[DFT (PBE)] SiGe [Pmma]: maximum first-shell bond length around silicon = 2.424 angstrom